Simulation summary

formula & symmetry & case & functional & remark & orientationally averaged specific residual resistivity (dilute limit) [μΩ cm per at.%] \\
\hline
VSi2 & P6222 & off-center O on V's site & LAK + defect scattering theory & not checked against measurements; only the initial slope, as a whole at.% may add far less & 82.1 \\